Simulation summary

Mn₃Ga₂Al₂, (100) slab, ~8 Å thick, indexed on the ordered crystal's axes, outermost Al replaced by Sn
functional: LDA+SOC
magnetization M: 1.04 μB per atom

TbPt₂In in P6₃/mmc, #194
functional: PBEsol
magnetization M: 1.51 μB per atom

V₂MoRu₃ in P4/mmm, #123, (101)-oriented surface, slab thickness = 11.1 Å
functional: r2SCAN
magnetization M: 0.14 μB per atom

Co2Pt2Ni7 in C2/m, (110) surface, 9.7 Å film
functional: HSE06
magnetization M: 1.03 μB per atom

LiCrBr₄ in P2/m, #10, isolated sheet, 1 layer thick
functional: PBEsol+SOC
magnetization M: 0.50 μB per atom

Zr₃Fe₂Rh in P4/mmm, #123
functional: r²SCAN+rVV10
magnetization M: 0.20 μB per atom

copper(II) niobate, (100) slab, film thickness ~11 Å, plane indexed on the ordered lattice
functional: HSE06
remark: not the ground state
magnetization M: 0.11 μB per atom

NiRh₃Ag₂Cu₆ in I4mm, #107
functional: PBEsol
magnetization M: 0.11 μB per atom

NbFeS₅ in P2₁/m, #11, isolated sheet, 1 layer thick
functional: HSEsol
remark: doubtful: the cells may be in different spin or electronic states, so their differences needn't come from the stated change
magnetization M: 0.23 μB per atom

Cs₂MnCl₆ in Fm3̄m, #225
functional: PBEsol+SOC
magnetization M: 0.33 μB per atom

WVO₄ in Pbcn, #60, (010)-oriented surface, slab thickness = 16.6 Å
functional: HSE06
remark: not the ground state; doubtful: the cells may be in different spin or electronic states, so their differences needn't come from the stated change
magnetization M: 0.39 μB per atom

NdTlSe₂ in R3̄m, #166
functional: HSE06
remark: not the ground state
magnetization M: 0.75 μB per atom